DFT results

crystal & space group & case & functional & remark & largest spin moment on one atom [μB] \\
\hline
M'-YTaO4 & P2/c & neutral H interstitial, 24-atom cell & DFT (PBE) & doubtful & 0.186 \\